DFT results

crystal	space group	functional	result
AuTaS₃	Cmcm, No. 63	HSE06 with spin-orbit coupling	calculated band gap 0.30 eV
HgCdSi₂As₄	Pc, No. 7	r2SCAN meta-GGA	electronic permittivity by r2SCAN 13.55